First-principles data

cubic CuNiRh4S8 (F-43m); DFT-r2SCAN; electronic DOS in a window of about ±0.4 eV centered on the Fermi energy: 0.591 states/eV per atom
rhombohedral ScInAl2O6 (R3); DFT-PBE (remark: doubtful: it includes the strain energy of another functional's geometry); ΔHf: -2.68 eV atom⁻¹
InGa3Al2N6 (Pm); DFT-PBEsol; effective mass of electrons: 0.18 m₀
tetragonal VWMo2Si8 (I-4m2); PET-OMAD-S (machine-learned potential); bulk modulus B0: 198 GPa
cubic SrSnO3; GW (G₀W₀@PBEsol); computed VBM–CBM gap: 3.12 eV; vs experimental value: SrSnO3 (Pnma): band gap 3.93 eV
monoclinic MoNi3Ge2Si2 (Pm), lattice parameters set to CoNi3Ge2Si2 values; DFT-PBEsol; electronic DOS in a window of about ±0.2 eV centered on the Fermi energy: 0.466 states/eV per atom
rhombohedral CuBS2 (R3m); DFT-PBE; volume per atom: 14.8 Å3/atom
rhombohedral NiW (R-3m), lattice parameters set to NiFe values; DFT-PBEsol; net magnetization: 0.00 Bohr magnetons per atom